{"compound": "hydroxylated (101) surface of α-cristobalite SiO2, 4.9 OH nm⁻², all single silanols", "system": "reaction O-Sb(OEt)2* + H2O + H2O → O-Sb(OH)(OEt)* + EtOH + H2O (co-reactant's ligand exchange; following O-H* + Sb(OEt)3 → O-Sb(OEt)2* + EtOH; the grafted Sb is bonded to one O of the surface), A = 1.63 nm² per surface cell", "method": "RPBE//r2SCAN+rVV10", "remark": "not checked against measurements", "E_coads of both molecules before reaction, negative = bound [eV]": -0.64, "reaction energy ΔE, separated reactants → separated products [eV]": -0.07, "E(separated products, best site found) − E(separated reactants) [eV]": -0.16, "energy change from separated reactants to products still adsorbed on the surface [eV]": 0.27, "total desorption energy for the two gaseous byproducts [eV]": -0.34}